DFT results

glassy AlOF, reaction AlBr* + F* + HBr(g) → AlBr2* + HF(g) at a top Al atom (originally bonded to 4 F and 2 O), 1.39 nm² supercell with the surface rebuilt; r2SCAN+rVV10 (remark: not checked against measurements; a state may be metastable; one site of one small amorphous model); reaction energy of the ligand's uptake 0.54 eV
alpha-cristobalite SiO2 (101) surface bearing 4.9 F per square nanometre, reaction Si* + F* + Hacac(g) → Si(acac)* + HF(g) at a top Si atom (originally bonded to 3 O and 1 F), lateral cell area of 1.63 nm²; HSE06-D3(BJ)//r2SCAN+rVV10 (remark: not checked against measurements); reaction energy of the ligand's uptake 0.40 eV
(100) HfF4 surface, reaction Hf(CH3)* + F* + Al(CH3)3(g) → Hf(CH3)2* + AlF(CH3)2(g) at a top Hf atom (originally bonded to 6 F), lateral cell area of 1.52 nm²; ωB97M-V//r2SCAN+rVV10 (remark: not checked against measurements); reaction energy of the ligand's uptake 0.40 eV
ZrO2(-111) (monoclinic, fluorinated surface, 18.0 F/nm²), reaction ZrBr2* + F* + SiBr4(g) → ZrBr3* + SiFBr3(g) at a top Zr atom (originally bonded to already come out onto the surface, 6.4 Å from its site, and has 6 F), 1.33 nm² supercell with the surface rebuilt; rev-vdW-DF2//r2SCAN+rVV10 (remark: not checked against measurements; a state may be metastable; the surface has many rebuilt forms, and lower ones may exist; the surface is metastable, as it has a lower form); reaction energy of the ligand's uptake -0.22 eV
fluorinated β-Ga2O3(010), with 11.6 F per nm², reaction Ga* + F* + Si(CH3)3(OCH3)(g) → Ga(OCH3)* + SiF(CH3)3(g) at a top Ga atom (originally bonded to 3 F and 2 O), 1.37 nm² cell; ωB97M-V//r2SCAN+rVV10 (remark: not checked against measurements; the surface is metastable, as it has a lower form); reaction energy of the ligand's uptake -0.73 eV
fluorinated bixbyite Y2O3(111), with 3.1 F per nm², reaction YCl2* + F* + HCl(g) → YCl3* + HF(g) at a top Y atom (originally bonded to 3 O and 3 F), 1.94 nm² cell; HSE06-D3(BJ)//r2SCAN+rVV10 (remark: not checked against measurements; a state may be metastable); reaction energy of the ligand's uptake -0.07 eV
clean surface of amorphous HfO2, reaction Hf* + Htfac(g) → Hf(tfac)* + H* (on O) (tfac = trifluoroacetylacetonate) at a top Hf atom (originally bonded to 5 O), lateral cell area of 1.19 nm²; rev-vdW-DF2//r2SCAN+rVV10 (remark: not checked against measurements; one patch of a glass that a learned potential made); reaction energy of the ligand's uptake -2.83 eV
clean wurtzite ZnO(10-10) surface, reaction Zn* + CH3OH(g) → Zn(OCH3)* + H* (on O) at a top Zn atom (originally bonded to 3 O), lateral cell area of 1.34 nm²; r2SCAN+rVV10 (remark: not checked against measurements; a state may be metastable); reaction energy of the ligand's uptake -1.30 eV
glassy HfF4, reaction Hf(C2H5)* + F* + C2H6(g) → Hf(C2H5)2* + HF(g) at a top Hf atom (originally bonded to 6 F), lateral cell area of 1.39 nm²; RPBE//r2SCAN+rVV10 (remark: not checked against measurements; one site of one small amorphous model); reaction energy of the ligand's uptake 2.84 eV
GaF3(01-12) at its fivefold site, reaction Ga* + NH3(g) → Ga(NH3)* at a top Ga atom (originally bonded to 5 F), lateral cell area of 2.01 nm²; HSE06-D3(BJ)//r2SCAN+rVV10 (remark: not checked against measurements); reaction energy of the ligand's uptake -2.41 eV
(10-14) CoCl2 surface, reaction Co(HCOO)* + Cl* + HCOOH(g) → Co(HCOO)2* + HCl(g) at a top Co atom (originally bonded to 5 Cl), lateral cell area of 1.49 nm²; HSE06-D3(BJ)//r2SCAN+rVV10 (remark: not checked against measurements); reaction energy of the ligand's uptake 0.44 eV
(110)-oriented rutile SnO2 with a bare surface, reaction Sn* + Hacac(g) → Sn(acac)* + H* (on O) at a top Sn atom (originally bonded to 5 O), lateral cell area of 1.29 nm²; rev-vdW-DF2//r2SCAN+rVV10 (remark: not checked against measurements; sensitive to the slab's thickness); reaction energy of the ligand's uptake -2.56 eV